ZrIrSi (Pnma) was studied in r²SCAN, where its plasma frequency equals 2.9 eV, its vF,rms equals 0.31 ×10⁶ m/s, its Allen–Dynes logarithmically averaged phonon energy equals 17 meV, its coupling-weighted RMS phonon energy equals 22 meV, its λ⟨(ħω)²⟩ equals 330 meV² and its energy below which phonons contribute 50% of the EPC constant λ equals 15 meV.

Within r²SCAN, Ho2CdGe2 (P4/mbm) is found to have a plasma frequency along the a axis of 2.8 eV and a plasma energy along the c axis of 3.5 eV.

Within r²SCAN, Y₂CuGa₃ (P3m1) is found to have a plasma frequency of 2.5 eV, a vF,rms of 0.50 ×10⁶ m/s, an Allen–Dynes logarithmically averaged phonon energy of 15 meV, a coupling-weighted RMS phonon energy of 17 meV, a λ⟨(ħω)²⟩ of 54 meV² and an energy below which phonons contribute 50% of the EPC constant λ of 15 meV.

Nb₂Cr₃Al (R3̄m) was studied in r²SCAN, where its plasma frequency equals 4.3 eV, its vF,rms equals 0.42 ×10⁶ m/s, its Allen–Dynes logarithmically averaged phonon energy equals 23 meV, its coupling-weighted RMS phonon energy equals 26 meV, its λ⟨(ħω)²⟩ equals 210 meV² and its energy below which phonons contribute 50% of the EPC constant λ equals 24 meV.

Within r²SCAN, MAX-phase Ta₂GaC is found to have a plasma frequency along the a axis of 5.8 eV and a plasma energy along the c axis of 3.0 eV.

niobium arsenide (NbAs) (P6̄m2) was studied in r²SCAN, where its plasma frequency equals 2.0 eV, its vF,rms equals 0.38 ×10⁶ m/s, its Allen–Dynes logarithmically averaged phonon energy equals 18 meV, its coupling-weighted RMS phonon energy equals 24 meV, its λ⟨(ħω)²⟩ equals 46 meV² and its energy below which phonons contribute 50% of the EPC constant λ equals 23 meV.

Tb₂PtAl₆Si₄ (R3̄m) was studied in r²SCAN, where its plasma frequency along the a axis equals 4.7 eV and its plasma energy along the c axis equals 2.1 eV.

Within r²SCAN, CaNi₄As₃ (P4/mmm) is found to have a plasma frequency of 4.5 eV, a vF,rms of 0.41 ×10⁶ m/s, an Allen–Dynes logarithmically averaged phonon energy of 12 meV, a coupling-weighted RMS phonon energy of 16 meV, a λ⟨(ħω)²⟩ of 140 meV² and an energy below which phonons contribute 50% of the EPC constant λ of 11 meV.

NdAg₂Si₂ (I4/mmm) was studied in r²SCAN, where its plasma frequency equals 4.4 eV, its vF,rms equals 0.82 ×10⁶ m/s, its Allen–Dynes logarithmically averaged phonon energy equals 18 meV, its coupling-weighted RMS phonon energy equals 24 meV, its λ⟨(ħω)²⟩ equals 120 meV² and its energy below which phonons contribute 50% of the EPC constant λ equals 14 meV.

Within PBEsol+SOC, InSnSb (P3m1) is found to have a plasma frequency along the a axis of 6.2 eV and a plasma energy along the c axis of 6.6 eV.

Within PBEsol+SOC, Hf₄AlAs (I422) is found to have a plasma frequency of 2.8 eV, a vF,rms of 0.41 ×10⁶ m/s, a density of states at the Fermi level for both spins of 0.34 per eV per atom, an electron–phonon coupling constant λ of 0.22, an electron-phonon coupling parameter for transport of 0.22 and a phonon energy at which the cumulative transport electron-phonon coupling reaches half its total of 13 meV.

Within r²SCAN, Ag₃BiSe₄ (I4̄2m) is found to have a plasma frequency of 2.1 eV, a vF,rms of 0.33 ×10⁶ m/s, a density of states at the Fermi level for both spins of 0.45 per eV per atom, an electron–phonon coupling constant λ of 0.55, an electron-phonon coupling parameter for transport of 0.53 and a phonon energy at which the cumulative transport electron-phonon coupling reaches half its total of 4.5 meV.

CaLaPt₂ (Amm2) was studied in PBEsol+SOC, where its plasma frequency equals 4.0 eV, its vF,rms equals 0.52 ×10⁶ m/s, its density of states at the Fermi level for both spins equals 0.52 per eV per atom, its electron–phonon coupling constant λ equals 0.28, its electron-phonon coupling parameter for transport equals 0.28 and its phonon energy at which the cumulative transport electron-phonon coupling reaches half its total equals 9.7 meV.

Sc₆SiSe₅ (C2/m) was studied in r²SCAN, where its plasma frequency equals 3.7 eV, its vF,rms equals 0.46 ×10⁶ m/s, its Allen–Dynes logarithmically averaged phonon energy equals 19 meV, its coupling-weighted RMS phonon energy equals 22 meV, its λ⟨(ħω)²⟩ equals 150 meV² and its energy below which phonons contribute 50% of the EPC constant λ equals 21 meV.

ZrTa₂Al₄ (I4/mmm) was studied in r²SCAN, where its plasma frequency along the a axis equals 2.1 eV and its plasma energy along the c axis equals 2.3 eV.

Within r²SCAN, Y3Ag2Al9 (Immm) is found to have a plasma frequency of 3.1 eV, a vF,rms of 0.50 ×10⁶ m/s, a density of states at the Fermi level for both spins of 0.28 per eV per atom, an electron–phonon coupling constant λ of 0.26, an electron-phonon coupling parameter for transport of 0.27 and a phonon energy at which the cumulative transport electron-phonon coupling reaches half its total of 17 meV.

gamma-MoNi₃ was studied in r²SCAN, where its plasma frequency along the a axis equals 2.8 eV, its plasma frequency along the b axis equals 5.7 eV and its plasma energy along the c axis equals 2.4 eV.

Sr2Pd4ZnSi3 (P-4m2) was studied in r²SCAN, where its plasma frequency equals 4.7 eV, its vF,rms equals 0.57 ×10⁶ m/s, its Allen–Dynes logarithmically averaged phonon energy equals 10 meV, its coupling-weighted RMS phonon energy equals 17 meV, its λ⟨(ħω)²⟩ equals 190 meV² and its energy below which phonons contribute 50% of the EPC constant λ equals 9.3 meV.

Within r²SCAN, Y₃Cu₄Si₄ (Immm) is found to have a plasma frequency along the a axis of 3.9 eV, a plasma frequency along the b axis of 3.0 eV and a plasma energy along the c axis of 2.4 eV.

Zr₂PdCu₃In₂ (P4̄m2) was studied in r²SCAN, where its plasma frequency equals 4.0 eV, its vF,rms equals 0.67 ×10⁶ m/s, its Allen–Dynes logarithmically averaged phonon energy equals 12 meV, its coupling-weighted RMS phonon energy equals 15 meV, its λ⟨(ħω)²⟩ equals 49 meV² and its energy below which phonons contribute 50% of the EPC constant λ equals 11 meV.

Within r²SCAN, LaCoGe₃ (I4mm) is found to have a plasma frequency of 3.5 eV, a vF,rms of 0.50 ×10⁶ m/s, a density of states at the Fermi level for both spins of 0.35 per eV per atom, an electron–phonon coupling constant λ of 0.27, an electron-phonon coupling parameter for transport of 0.28 and a phonon energy at which the cumulative transport electron-phonon coupling reaches half its total of 18 meV.

Within r²SCAN, L12 CuAu₃ is found to have a plasma frequency of 7.5 eV, a vF,rms of 1.11 ×10⁶ m/s, an Allen–Dynes logarithmically averaged phonon energy of 8.5 meV, a coupling-weighted RMS phonon energy of 11 meV, a λ⟨(ħω)²⟩ of 27 meV² and an energy below which phonons contribute 50% of the EPC constant λ of 9.6 meV.

Ca₃Pd₂Ga₂ (Pbcm) was studied in GGA-PBEsol, where its plasma frequency equals 2.3 eV, its vF,rms equals 0.31 ×10⁶ m/s, its Allen–Dynes logarithmically averaged phonon energy equals 12 meV, its coupling-weighted RMS phonon energy equals 15 meV, its λ⟨(ħω)²⟩ equals 58 meV² and its energy below which phonons contribute 50% of the EPC constant λ equals 12 meV.

SmRu₂B₂ (Fddd) was studied in r²SCAN, where its plasma frequency along the a axis equals 1.9 eV, its plasma frequency along the b axis equals 3.4 eV and its plasma energy along the c axis equals 3.1 eV.